Calculations on CH3CC(O)CHC adsorbed on Ru(0001) with rev-vdW-DF2 yield a d(C_ads–Ru_surf), shortest of 1.96 Å, a d(H_ads–Ru_surf), shortest of 1.96 Å, a max. C-C bond length (adsorbate) of 1.53 Å, an intramolecular C–O bond length of the adsorbed species of 1.22 Å and an intramolecular C–H bond length of the adsorbed species of 1.14 Å.